DFT results

Fr2KTlBr6 (space group Fm-3m) by r2SCAN+rVV10 -> highest nuclear quadrupole resonance frequency of bromine 99.5 MHz
Zr4MnPd3 (space group P4/mmm) by r²SCAN -> plasma frequency ωp 3.95 eV, root-mean-square Fermi velocity 3.71 ×10⁵ m/s, product of resistivity and mean free path 12.8 ×10⁻¹⁶ Ω m², min. plasma freq. 2.04 eV, ωp,max 4.62 eV, resistivity × MFP along the best axis 9.64 ×10⁻¹⁶ Ω m²
PuNp₆N₁₂ (space group R-3) by HSE06 -> calculated bandgap energy 1.08 eV
CoTa₂As (space group Amm2) by r²SCAN -> calculated bandgap energy 0.00 eV
HfSiAs (space group P4/nmm) by r²SCAN -> ε2^inter(0.5 eV) 25, ε2^inter(0.75 eV) 17, ε2^inter(1 eV) 17, ε2^inter(1.25 eV) 14, ε2^inter(1.5 eV) 11, ε2^inter(2 eV) 12
Rh₃Te₈ (space group R-3) by r2SCAN+rVV10 -> shear elastic modulus 49.8 GPa, elastic modulus (E) 121 GPa, negative ratio of transverse to axial strain 0.22, mass density 8.19 g/cm^3, bulk modulus of elasticity 71.9 GPa, universal anisotropy index (5G_V/GR + KV/KR − 6) 0.27
Ag₄PdLa (space group F-43m) by r²SCAN -> CIELAB lightness L* 76, CIELAB a* 5, CIELAB b* -3, chroma (C*ab) 5
NiRb₄As₂ (space group R-3m) by r2SCAN+rVV10 -> cell volume per atom 38.4 Å^3/atom